At the r2SCAN+rVV10 level, Re<sub>3</sub>Se<sub>4</sub>Cl in P-1 shows a layer electron affinity of 5.23 eV, a layer thickness between outermost nuclei of 7.90 Å, a layer spacing in the crystal of 8.11 Å and a shortest contact between layers of 3.23 Å.
At the r2SCAN with HSE06 band edges level, Ba on K's site in KSc2F7 in Cmmm (remark: further charges may be stable; Its formation energy is below zero at every Fermi level, so either the crystal takes up this defect in bulk, or a competing phase that would limit it isn't listed) shows a zero phonon line (hole capture at charge 0) of 6.70 eV, a relaxation energy (hole capture at charge 0) of 1.52 eV, a mean phonon energy (hole capture at charge 0) of 62 meV, a classical barrier to nonradiative capture (hole capture at charge 0) of 4.39 eV, an emission peak if radiative (hole capture at charge 0) of 5.18 eV and an emission width at 300 K (hole capture at charge 0) of 0.79 eV.
At the r²SCAN level, a (010)-oriented monoclinic double perovskite NbInSr<sub>2</sub>O<sub>6</sub> surface (O-terminated, with O beneath) shows an outer atoms move out from slab middle (O) of -0.10 Å.
According to r²SCAN, a (001)-oriented NP-SnPdLa surface (La-terminated, with PdSn beneath) has an outer atoms move out from slab middle (La) of -0.36 Å.